Computed values

Compound, Symmetry, Case, Theory, Remark, Isotropic component of the ⁹¹Zr hyperfine tensor [MHz]
baddeleyite (zirconia), -, "Al_Zr-C_O complex, charge +2, spin 1/2, on the O site with 3 Zr at a mean 2.09 Å, about C1 symmetry, nucleus: Zr with 6 O at 2.02 to 2.29 Å and 1 C at 2.63 Å, 2.63 Å from the atom with the most spin", DD-PBE0 on HSE06 geometries, the isotropic part is numerically unsure by about 3 MHz; the isotropic part lacks core polarization, 9.65
cubic Y2O3, Ia-3, "Zr on Y's site next to Zr on Y's site, charge -1, spin 1/2, on the Y site with 6 O at a mean 2.28 Å and the Y site with 6 O at a mean 2.28 Å, about C1 symmetry, nucleus: Zr with 6 O at 2.10 to 2.81 Å, part of the defect, 3.49 Å from the atom with the most spin", PBEsol on HSE06 geometries, "hardly checked against measurements for such a metal; much of the isotropic part may be the PAW potential's error; the isotropic part is numerically unsure by about 3 MHz; the orbital term is left out, and may be large; the isotropic part lacks core polarization", -1.31
monoclinic HfO2, P21/c, "Ta on Hf's site next to Zr on Hf's site, charge -1, spin 1, about C1 symmetry, nucleus: Zr with 7 O at 2.06 to 2.29 Å, part of the defect, 3.33 Å from the atom with the most spin", DD-PBE0 on HSE06 geometries, hardly checked against measurements for such a metal; the isotropic part is numerically unsure by about 3 MHz; the isotropic part lacks core polarization, 5.29
ordered Hf0.5Zr0.5O2, "Pc, #7", "La_Hf-W_Hf complex, polar orthorhombic phase, Hf and Zr in alternate (001) planes, charge -1, spin 1, about C1 symmetry, nucleus: Zr with 7 O at 2.03 to 2.26 Å, 3.45 Å from the atom with the most spin", r2SCAN on HSE06 geometries, hardly checked against measurements for such a metal; the isotropic part is numerically unsure by about 3 MHz; the isotropic part lacks core polarization; in a test radical the isotropic part was over 25% off the all-electron value, -5.36
wurtzite AlN, P63mc, "Be on Al's site next to Zr on Al's site, charge +1, spin 1/2, about C1 symmetry, nucleus: Zr with 5 N at 2.02 to 2.90 Å, part of the defect, 3.79 Å from the atom with the most spin", PBEsol on HSE06 geometries, the isotropic part is numerically unsure by about 3 MHz; the isotropic part lacks core polarization, 0.67
bixbyite indium oxide, "Ia-3, #206", "Zr_In-V_In complex, charge -1, spin 1/2, on the In site with 6 O at a mean 2.18 Å and the In site with 6 O at a mean 2.19 Å, about C1 symmetry, nucleus: Zr with 6 O at 1.97 to 2.26 Å, part of the defect, 5.37 Å from the atom with the most spin", PBEsol on HSE06 geometries, this charge is never the stable one; the isotropic part is numerically unsure by about 3 MHz; the isotropic part lacks core polarization, 0.23